Calculated properties

1T-SnSSe | vdW-DF-cx | Hill-averaged shear modulus G$_H$: 21.56 GPa | E$_{VRH}$: 53.70 GPa | elastic constant C$_{11}$: 108.1 GPa | elastic constant C$_{12}$: 28.45 GPa | elastic constant C$_{13}$: 17.17 GPa
Co$_3$Pd$_2$ [#139] | SevenNet-0 (machine-learned potential) | Hill-averaged shear modulus G$_H$: 62.39 GPa | E$_{VRH}$: 166.2 GPa | elastic constant C$_{11}$: 256.4 GPa | elastic constant C$_{12}$: 98.25 GPa | elastic constant C$_{13}$: 149.8 GPa | elastic constant C$_{33}$: 179.5 GPa
cadmium metatantalate [#136] | SevenNet-l3i5 (machine-learned potential) | Hill-averaged shear modulus G$_H$: 69.78 GPa | E$_{VRH}$: 185.9 GPa | elastic constant C$_{11}$: 234.7 GPa | elastic constant C$_{12}$: 155.1 GPa | elastic constant C$_{13}$: 140.6 GPa | elastic constant C$_{33}$: 331.4 GPa
ordered PtSi$_{0.25}$Ge$_{0.75}$ [#6] | MACE-MPA-0 (machine-learned potential) | Hill-averaged shear modulus G$_H$: 48.20 GPa | E$_{VRH}$: 131.1 GPa